compound & system & method & remark & vertical transition energy for radiative electron capture, initial charge state 0 [eV] \\
\hline
m-hafnium(IV) oxide & Al_Hf, spin-polarized, total moment 1 μB at charge state 0 and 0 μB at charge state -1 & DFT (r2SCAN) & the same atoms are lower as another defect; such energies were too low in their lab check & 3.42 \\